## hafnium oxide (HfO$_2$) (Pca2$_1$), vacancy–aluminum complex (V$_\text{O}$–Al$_\text{Hf}$), most stable configuration of each charge state
r2SCAN meta-GGA results
remark: the supercell may bias an open shell's anisotropy; not checked against measurements
lowest principal value of the elastic dipole (positive if it expands the crystal) (charge 0): -17.0 eV
middle principal value of the elastic dipole (positive if it expands the crystal) (charge 0): -11.3 eV
highest principal value of the elastic dipole (positive if it expands the crystal) (charge 0): -1.3 eV

## 4H-SiC, substitutional chlorine on the carbon site (Cl$_\text{C}$), most stable configuration of each charge state
r2SCAN meta-GGA results
remark: not checked against measurements
lowest principal value of the elastic dipole (positive if it expands the crystal) (charge +3, Fermi level at the valence band top): 5.0 eV
middle principal value of the elastic dipole (positive if it expands the crystal) (charge +3, Fermi level at the valence band top): 19.9 eV
highest principal value of the elastic dipole (positive if it expands the crystal) (charge +3, Fermi level at the valence band top): 19.9 eV